First-principles data

AlV₆Ge [Pm-3, cubic] was studied in r2SCAN, where its volumetric mass density equals 6.243 g/cm^3, its average nearest-neighbor distance equals 2.449 Å, its cell length a equals 4.759 Å and its average nearest-neighbor distance at the 14-coordinate V site equals 2.765 Å. Within r2SCAN, Al₅Pt₄Rh [P4/m, tetragonal] is found to have a volumetric mass density of 11.90 g/cm^3, an average nearest-neighbor distance of 2.596 Å, a cell length a of 6.825 Å, a c-axis lattice parameter of 3.050 Å and an average nearest-neighbor distance at the 14-coordinate Rh site of 2.791 Å.